When CdZnS2 (space group P-4m2) (biaxially strained by +0.5% in the (110) plane) is calculated with GGA-PBE, the lowest Γ-point phonon frequency excluding acoustic modes (imaginary reported as negative) is 69.21 cm⁻¹, the average electronic part of the relative permittivity is 6.132 and the zero-frequency electronic refractive index (directional average) is 2.476. We ran r2SCAN meta-GGA on Ba2YInSe5 (space group Cmc2_1) (+4.5% biaxial strain in (001), no Poisson relaxation) (remark: doubtful: two programs disagree under PBEsol) and found that its strain energy Es is 29.87 meV atom⁻¹. We ran rVV10 on SnCdS2 (space group P4/mmm) and found that its K0 is 61 GPa. We ran r2SCANh on Ba2TiSnO6 (space group Pmm2) (biaxially strained by -1.5% in the (001) plane) and found that its calculated VBM–CBM gap is 3.4 eV. When MoGe2 (space group Pnma) (+3% biaxial strain in the (001) plane) is calculated with GGA-PBEsol, the density of states within about 0.4 eV of the Fermi energy is 0.154 states/eV per atom, the strain energy Es is 28.53 meV atom⁻¹ and the mean biaxial stress (tension positive) is 9.421 GPa. When In2B2N3Sb (space group Amm2) is calculated with PET-OMAD-S (machine-learned potential) (remark: doubtful: it relaxed to a cell whose proportions differ from the given one's by over 8%), the formation energy from the elements is 0.2 eV per atom. When AlBP2 (space group P3m1) (biaxially strained by +2% in the (0001) plane) is calculated with r2SCAN meta-GGA, the out-of-plane strain normal to (0001) is -0.553 %. When Cu3In2AlO6 (space group C2/m) (uniaxial strain ∥ [100]: +2%) is calculated with optB88-vdW, the strain energy Es is 3.574 meV atom⁻¹ and the applied uniaxial stress (σ > 0 for tension) is 4.565 GPa. When Sn2Pt2S7Se (space group P3m1) (-2.25% biaxial strain in the (0001) plane, other dimensions held) is calculated with PBE+D3(BJ), the hole eff. mass (directional harmonic avg.) is 1.238 m_0, the strain energy Es is 14.40 meV atom⁻¹ and the mean biaxial stress (tension positive) is -5.187 GPa. We ran GGA-PBEsol on YAl2N3 (space group Cmc2_1) (uniaxial strain ∥ [010]: -2%) and found that its calculated minimum direct band gap is 2.410 eV. When WMo3Te8 (space group P-6m2) (-2% uniaxial strain along [11-20]) is calculated with rVV10, the mean atomic volume is 26 Å³/atom. We ran SevenNet-l3i5+D3(BJ) (machine-learned potential) on Ba2PbTiO6 (space group Fm-3m) and found that its mean atomic volume is 14 Å³/atom.